Simulation summary

Q: What does rev-vdW-DF2 give for adsorbed RhCl(CO)₂ on Rh(211) with preadsorbed O at 7.5 atoms/nm² (lateral cell area: 1.07 nm²) (remark: the layer rearranges into a higher form than its reference, and a lower one may exist)?
A: The d_min(Rh_ads-Rh_surf) is 2.59 Å, the shortest C–Rh bond length between adsorbate and surface is 1.96 Å, the shortest Cl–Rh bond length between adsorbate and surface is 2.41 Å, the intra-adsorbate Rh–C bond length is 2.02 Å, the intra-adsorbate C–O bond length is 1.17 Å and the intra-adsorbate Rh–Cl bond length is 2.48 Å.

Q: What does ωB97M-V/C-PCM//B3LYP-D4 give for H₃O⁺-assisted cleavage of the Ga–N bond by HF in water for the GaF₂(H₂O)-NHGa(OH)₂(H₂O) cluster model of GaN (3 extra explicit H2O, [preassociated etchant] = 1 M, via initial coordination of the entering group to the metal) (remark: this method missed its lab check; includes the metal's uptake of water; the metal may hold too few waters; forms with a further bridge, which can be much lower, were left out)?
A: The complexation free energy at 25 °C (reactant complex minus separated reactants) is -41.0 kJ mol⁻¹, the Gibbs free energy difference ΔG at 25 °C of transition state 1 (Ga-F formation accompanied by H transfer) with respect to the sum of the isolated reactants is -48.4 kJ mol⁻¹, the ΔG(separated reactants → intermediate) at 25 °C, with the bond still intact and a new ligand other than water on the metal is -53.7 kJ mol⁻¹, the G_rel of transition state 2 (H transfer and Ga–N bond rupture, 25 °C, zero at the isolated reactants) is -6.5 kJ mol⁻¹ and the G_rel of the product complex (25 °C, reference: infinitely separated reactants) is -100.2 kJ mol⁻¹.

Task: estimate the rev-vdW-DF2 result for SiH3 adsorbed on Si-terminated PtSi(011) (axes b < a < c) precovered with 3.8 CH3 per nm² (lateral cell area: 1.58 nm²) (remark: this method missed its lab check on clean surfaces).
Answer: energy of formation from SiH₄(g) and H₂(g) -0.87 eV and shift in adsorption energy vs. the clean surface (positive if weaker) 0.03 eV

Task: estimate the LAK on r²SCAN geometries result for a Ga atom (bonded to 4 O; 3.92 Å from the defect) at an O vacancy holding one H (charge -1; as H on metal; the missing O was bonded to 2 In and 1 Zn; nearest metals In at 1.8 Å, In at 1.9 Å, Zn at 2.2 Å, Ga at 3.3 Å and Zn at 3.5 Å) in InGaZnO₄ quenched into the amorphous state at 3 K ps⁻¹ (remark: such values missed their lab check; a learned potential made the glass; it may ionize in a larger cell; metals trap two of the electrons, and in HSE06 such forms are almost never as stable as charge +1).
Answer: NQCC C_Q for Ga-71 12.1 MHz

Task: estimate the RPBE result for fcc Ir (perfect crystal) (uniaxial extension normal to (210), 0 K, transverse dimensions held constant, no shearing, minimal periodic cell forbids slip, + = tension).
Answer: normal stress at 18% strain 42.5 GPa, normal stress at 18.75% strain 42.4 GPa, normal stress at 19.5% strain 42.4 GPa, normal stress at 21% strain 42.3 GPa, normal stress at 24% strain 42.3 GPa and normal stress at 27% strain 42.3 GPa

Task: estimate the binary-encounter-Bethe (BEB) theory on G0W0 levels//ωB97X-D3(BJ) result for gaseous SiH3(nBu) (name: butylsilane) (remark: not checked against measurements).
Answer: total ionization cross section at an incident electron energy of 100 eV 15.6 Å², total ionization cross section at an incident electron energy of 200 eV 12.0 Å², total ionization cross section at an incident electron energy of 500 eV 6.88 Å² and total ionization cross section at an incident electron energy of 1000 eV 4.13 Å²

Task: estimate the ωB97M-V//ωB97X-D3(BJ) result for the reaction NbCl₅(thf)(g) + e⁻ → NbCl₄(thf)(g) + Cl⁻(g) (thf: tetrahydrofuran) (remark: not checked against measurements).
Answer: minimum energy thermochemically required for the reaction at 0 K -0.87 eV

Task: estimate the rev-vdW-DF2 result for the band of the O-H stretch of hydrogen-bonded OH bonded to two Hf (the higher in wavenumber of 2 such; one mode per cell) at the reacting site after the step O-H* + MoF6 → O-MoF5* + HF on hydroxylated monoclinic HfO2(-111), with 2.3 terminal OH and 2.3 bridging OH per nm² (1.3 nm² cell) (remark: other bonds also changed, which the equation doesn't show; the product may have lower forms).
Answer: average bond length for the stretching mode 0.975 Å